Calculated properties

Cu2HgPbS2Te2 [Fmm2]; MS-PBEl; calculated electronic band gap 0.00 eV
In2GeTe [I-42d], +1.6% biaxial (001) strain at constant perpendicular cell length; HSE; calculated electronic band gap 0.26 eV
GaAlN2 [P2/m]; HSE; calculated electronic band gap 3.15 eV
ZrSnS3Se [P3m1]; r2SCAN+D3(BJ); calculated electronic band gap 1.02 eV
Ba3CaTe4 [Cmmm], +2% biaxial (001) strain at constant perpendicular cell length; HSE; calculated electronic band gap 2.33 eV
La2Pt2SbAs [C2/m]; MS0; calculated electronic band gap 0.00 eV
Cs3SO4F [P-43m]; DFT-LDA; calculated electronic band gap 4.67 eV
V2Cu [Fmmm]; GGA-PBEsol; calculated electronic band gap 0.00 eV
Nb6IrAl [Pm-3]; HSE; calculated electronic band gap 0.00 eV
MgCdZn2S4 [I-42m], -1.5% uniaxial strain along [110]; HSE; calculated electronic band gap 3.19 eV
HgAs4Sb4S [R3m]; GGA-PBEsol; calculated electronic band gap 0.00 eV
GaGeSi6 [R3]; optB88-vdW; calculated electronic band gap 0.00 eV
CsKPdCl4 [Pmmm]; HISS; calculated electronic band gap 4.15 eV
SrAg2P4 [I4/mmm]; HSE; calculated electronic band gap 0.00 eV
Sr3CuAg2As3 [R32], -3% (10-10) biaxial strain; HSE; calculated electronic band gap 0.00 eV
β′-MoO3 [P21/c], +4.5% shear strain between [010] and [001]; optB88-vdW; calculated electronic band gap 1.61 eV [expt.: unstrained MoO3 (Pnma): band gap 2.9 eV]
BeZn5Se6 [P3m1]; GGA-PBEsol; calculated electronic band gap 1.52 eV
beta-CuI [P-3m1]; HSE06+D3; calculated electronic band gap 2.94 eV [expt.: CuI (γ, F-43m): band gap 3.1 eV (direct)]
LuSiS [P4/nmm]; r²SCAN; calculated electronic band gap 0.00 eV
RbNa2YCl6 [R3]; r²SCAN; calculated electronic band gap 5.83 eV
CdHfN2 [R-3m]; revTPSS; calculated electronic band gap 1.59 eV
MgNdCo2P2 [P-3m1]; HSE; calculated electronic band gap 0.00 eV
ZrNiAl-type LaPdSn; HSE; calculated electronic band gap 0.00 eV
ZrCu2Ni2Ga [Imm2], +1% biaxial (001) strain at constant perpendicular cell length; HSE12; calculated electronic band gap 0.00 eV